Computed values

## GeTiTe$_{3}$, P$_{Te}$ center in a sheet, 1 out of 24
r²SCAN results
height difference Δz between the highest and lowest atoms: 3.705 angstrom
average bond length at the dopant site (3 nearest neighbors): 2.373 angstrom

## MgIr$_{4}$Zn$_{2}$Ga in No. 123, V$_{Zn}^{×}$ center (site 2 of 2), 32-atom simulation cell, with respect to the elemental phases
HSE06 results
remark: doubtful: it includes the strain energy of another functional's geometry
formation energy: 3.9 eV

## Fe$_{2}$AlSi (110) surface in No. 123, t$_{film}$ = 11.8 Å
PBEsol results
surface energy σ: 2.5 J m-2

## ZnGa$_{4}$Al$_{5}$ in No. 2, Sn$_{Ga}$ center (site 2 of 2), 1 out of 20
PBEsol results
unit-cell edge length a: 2.912 angstrom
b-axis length: 2.894 angstrom
c-axis length: 19.75 angstrom
average bond length at the dopant site (12 nearest neighbors): 2.984 angstrom
lattice volume change on a per-atom basis: 1.410 %

## AgTeF6 in Fm-3m, neutral Ag vacancy, 32-atom cell, from the pure elements
r²SCAN+SOC results
formation energy: 0.5 eV

## HfTa$_{4}$C$_{5}$ in No. 87
PET-OMat-S (machine-learned potential) results
compression modulus: 295 GPa

## Y$_{3}$AuZn$_{2}$ in No. 123
r²SCAN results
density of states within about 0.4 eV of the Fermi energy: 0.648 states/eV per atom

## ScAsTe, (010) surface slab, film thickness ~8 Å, plane indexed on the ordered lattice, P replacing the outermost As atoms
HSEsol results
theoretical lowest direct bandgap: 0.421 eV